When the Mo(C₆H₆)₂ adsorption complex on clean Ru(0001) (molecularly adsorbed at 0.99 per nm²) is calculated with rev-vdW-DF2 (remark: the same calculation in r2SCAN+rVV10 missed its lab check; partly dissociated, with a bond stretched by over 18%; at best metastable, as a reacted form is lower in r2SCAN+rVV10), the adsorption energy, defined as E(adsorbate/surface) − E(surface) − E(free adsorbate) is -2.92 eV.